{"formula": "YRhP", "sg": "Pnma", "xc": "DFT-PBE", "density ρ [g/cm3]": 7.14, "decomposition energy (negative if stable) [meV/atom]": 19, "cohesive energy of the solid [eV/atom]": 5.73, "density of states at the Fermi level [per eV per atom]": 0.59}
{"formula": "monoclinic Sr2N3", "sg": "Cc", "case": "no spin", "xc": "DFT-r2SCAN", "density ρ [g/cm3]": 4.17, "cohesive energy of the solid [eV/atom]": 4.15, "density of states at the Fermi level [per eV per atom]": 0.477}
{"formula": "orthorhombic YbMnGe", "sg": "Pnma", "xc": "DFT-r2SCAN", "density ρ [g/cm3]": 8.31, "decomposition energy (negative if stable) [meV/atom]": -50, "cohesive energy of the solid [eV/atom]": 3.67, "density of states at the Fermi level [per eV per atom]": 0.61}
{"formula": "tetragonal W5Ge2B", "sg": "I4/mcm", "xc": "DFT-r2SCAN", "density ρ [g/cm3]": 15.89, "cohesive energy of the solid [eV/atom]": 6.60, "density of states at the Fermi level [per eV per atom]": 0.47}